Calculated properties

an additional magnesium atom in the amorphous WO3 matrix (charge state +2, ground-state site in each structural model, averaged over models) was studied in DFT-r2SCAN (remark: this method missed its lab check; a learned potential made the glass), where its shortest interatomic distance from Mg equals 1.96 Å.